First-principles data

[PET-OMat-S (machine-learned potential)] Zr5GaIn2 (space group I4/mcm): K_0 = 100 GPa
[PBEsol] FeRh5Pt4 (space group P4/mmm) (remark: not the ground state): K_0 = 272 GPa
[r²SCAN] SnGe3Si3 (space group R3m): K_0 = 74 GPa
[r²SCAN] ordered In0.5Ga0.5Sb (space group P3m1): K_0 = 46 GPa
[PBEsol] Na2TiF6 (space group P-31m): K_0 = 46 GPa
[PET-MAD-S 1.6 (machine-learned potential)] Mg4Cd5HgTe10 (space group C222): K_0 = 37 GPa
[PET-MAD-S 1.6 (machine-learned potential)] PbCd3Se2S2 (space group Cm): K_0 = 35 GPa
[SevenNet-l3i5 (machine-learned potential)] TiRe3Pd10Cu2 (space group Pmmm): K_0 = 189 GPa